We ran r2SCAN+D3(BJ) on triclinic O₁₁Sc₂Si₄ (P1̄) and found that its mean electron effective mass is 1.65 electron masses.
We ran PET-MAD-S 1.6 (machine-learned potential) on trigonal Ba₂F₆Zn (P3̄m1) and found that its formation energy is -3.7 eV per atom.